First-principles data

| formula | symmetry | system | theory | remark | energy relative to the Pm order with 54% unlike pairs [meV/atom] |
|---|---|---|---|---|---|
| Pd$_{3}$PtNi$_{6}$ | Pm | Pm order with 18% unlike pairs | PET-OMat-S (machine-learned potential) | - | -11.69 |
| Hf$_{4}$Se$_{5}$S$_{3}$ | Pm | Pm order with 33% unlike pairs | DFT (LDA) | doubtful: it includes the strain energy of another functional's geometry | -2.566 |